First-principles data

Compound, Symmetry, Case, Functional, Remark, Result
(11-20) trigonal U2AsN2 surface, P-3m1, d_slab = 3.8 Å, GGA-PBEsol, -, surface energy 1.57 J/m2
orthorhombic Ga2In2P3As, Fmm2, "Al_Ga defect, 1-in-8 replacement", MACE-MPA-0+D3(BJ) (machine-learned potential), -, substitution energy -0.33 eV
orthorhombic ordered Hf1.5Zr1.5In4, Amm2, -, PET-MAD-S 1.6 (machine-learned potential), -, formation energy -0.19 eV/atom
(100) tetragonal intermetallic CoPt3 surface, I4/mmm, d_slab = 5.7 Å, GGA-PBEsol, doubtful, spin polarisation near the Fermi level -40.84 %
hexagonal intermetallic FePt3, P63/mmc, "neutral V_Fe defect, Pt-rich case, periodic cell with 24 atoms", PET-OMat-S (machine-learned potential), -, formation energy 0.71 eV
trigonal ZnCd5S5Te, P3m1, "neutral V_Cd defect (site 5 of 5), 36-atom supercell", B3PW91, doubtful, calculated widest gap near the Fermi level 0.466 eV; net spin moment of the cell 0.500 μB; largest spin moment on one atom 0.108 μB
Sr2Zn2HgAl, P-6m2, -, AM05, doubtful: the cell and its end members may not have kept one structure, energy of mixing from Sr2Zn3Al and Sr2Hg3Al in the P-6m2 structure 0.619 meV/atom
tetragonal Au2Ag2GeSb3, P4/mmm, -, r²SCAN, -, density of states within about 0.4 eV of the Fermi level 0.465 states/eV per atom